DFT results

## CsCeZnTe3 (Cmcm)
r2SCAN+rVV10 shifted to the HSE06 gap results
n$_a$(589 nm): 2.54
refractive index at 589 nm for light polarized along b: 2.38
index of refraction for c-polarized light (589 nm): 2.55

## Ru$_2$PdRbO$_8$ (C2/m)
r2SCAN shifted to the HSE06 gap results
refractive index at 589 nm in a direction 15° from the a axis: 2.14
refractive index at 589 nm for light polarized along b: 3.16
refractive index (589 nm, 27° from c): 2.08

## HfY$_3$K$_3$Se$_8$ (R$\bar{3}$m)
r2SCAN+rVV10 shifted to the HSE06 gap results
n$_{⊥c}$ (λ = 589 nm): 2.60
index of refraction for c-polarized light (589 nm): 2.33

## antimony pentafluoride (SbF$_5$) (I4/m)
r2SCAN+rVV10 shifted to the HSE06 gap results
n$_{⊥c}$ (λ = 589 nm): 1.52
index of refraction for c-polarized light (589 nm): 1.48

## IrCoZr$_2$As$_2$ (Pm)
r2SCAN shifted to the HSE06 gap results
n$_a$(589 nm): 4.81
refractive index at 589 nm for light polarized along b: 4.82
n(589 nm, E ⊥ ab): 4.99

## CuDy₂CsS₄ (Cmcm)
r2SCAN shifted to the HSE06 gap results
n$_a$(589 nm): 2.56
refractive index at 589 nm for light polarized along b: 2.45
index of refraction for c-polarized light (589 nm): 2.60

## SnCuLaS$_3$ (P2$_1$/m)
r2SCAN shifted to the HSE06 gap results
index of refraction for 589 nm light polarized perpendicular to the bc-plane: 2.92
refractive index at 589 nm for light polarized along b: 2.94
index of refraction for c-polarized light (589 nm): 2.98

## TiLaRbS$_4$ (P2$_1$/m)
r2SCAN+rVV10 shifted to the HSE06 gap results
n(589 nm, E ⊥ ab): 2.32
refractive index at 589 nm for light polarized along b: 2.40
n$_a$(589 nm): 2.49